r2SCAN-D4//ωB97X-D3(BJ) run on gas-phase dissociative ionization e⁻ + IrCp(PMe3) → IrCp + PMe3⁺ + 2 e⁻ (remark: not checked against measurements) finished: thermodynamic energy threshold E_thr at 0 K = 10.57 eV
PBE0-D3(BJ)//ωB97X-D3(BJ) run on the gas-phase dissociative ionization e⁻ + Ru(Me-amd)2(CO)2 → Ru(Me-amd)2(CO)⁺ + CO + 2 e⁻, Me-amd: N,N'-dimethylacetamidinato (remark: not checked against measurements) finished: thermodynamic energy threshold E_thr at 0 K = 8.12 eV